{"compound": "Sr2CdTeO6", "space_group": "Fm-3m", "method": "MACE-MPA-0 (machine-learned potential)", "bulk modulus B0 [GPa]": 108}
{"compound": "YLuTaAsO8", "space_group": "I-4m2", "method": "DFT (PBEsol)", "bulk modulus B0 [GPa]": 139}
{"compound": "K2ZnCdSTe2", "space_group": "Cm", "method": "PET-OMAD-S (machine-learned potential)", "bulk modulus B0 [GPa]": 20}
{"compound": "Sn4TiS4Se6", "space_group": "P3m1", "method": "PET-OMAD-S+D3(BJ) (machine-learned potential)", "bulk modulus B0 [GPa]": 45}
{"compound": "TaWN", "space_group": "P4/nmm", "method": "HSE06 hybrid DFT", "bulk modulus B0 [GPa]": 352}
{"compound": "ZnInF5", "space_group": "C2/c", "method": "PET-MAD-S 1.6 (machine-learned potential)", "bulk modulus B0 [GPa]": 100}
{"compound": "Cd6ZnSe7", "space_group": "R3m", "method": "PET-OMat-S (machine-learned potential)", "bulk modulus B0 [GPa]": 45}
{"compound": "Sr4CaCdO6", "space_group": "C2/m", "method": "SevenNet-0 (machine-learned potential)", "bulk modulus B0 [GPa]": 89}
{"compound": "In3GaTe4", "space_group": "R3m", "method": "HSE06+D3(BJ)", "bulk modulus B0 [GPa]": 30}
{"compound": "Ba3SrPt4Ni4", "space_group": "Pmm2", "method": "DFT (PBEsol)", "bulk modulus B0 [GPa]": 105}
{"compound": "HfMo3C4", "space_group": "Cmmm", "method": "DFT (PBEsol)", "bulk modulus B0 [GPa]": 330}
{"compound": "KRbNa2Se2", "space_group": "P4mm", "method": "PET-OMat-S+D3(BJ) (machine-learned potential)", "bulk modulus B0 [GPa]": 22}